Simulation summary

| Crystal | System | Functional | Remark | ε_∞ (mean) |
|---|---|---|---|---|
| tetragonal (P42/nmc) phase of Hf0.5Zr0.5O2 doped with Y on 6.25% of cation sites, with 1.56% of the O sites vacant for charge compensation | in-plane cell vectors of the polar phase's (111) plane scaled by 0% biaxial strain, own orientation of lowest energy, one special quasi-random Hf15Zr15Y2O63 cell | r2SCAN | not checked against measurements | 4.83 |
| tetragonal (P42/nmc) HfO2 with Sn on 6.25% of the cation sites | clamped to the polar phase's (111) plane at 0% biaxial strain, in its own lowest orientation, one quasi-random Hf30Sn2O64 cell | PBEsol | not checked against measurements; the tetragonal cell is distorted, and is tetragonal only on average | 5.13 |
| O-deficient, Pr-doped monoclinic HfO2 (P21/c), 6.25% of cation sites holding Pr and 1.56% of O sites empty for charge neutrality | relaxed lattice parameters and positions (zero stress), one Hf30Pr2O63 SQS, no configurational averaging | r2SCAN | not checked against measurements | 4.53 |
| tetragonal (P42/nmc) Hf0.5Zr0.5O2 with Gd on 3.12% of the cation sites, Sc on 3.12% of the cation sites and compensating vacancies on 1.56% of the O sites | stress-free, one quasi-random Hf15Zr15GdScO63 cell | LDA | not checked against measurements | 5.36 |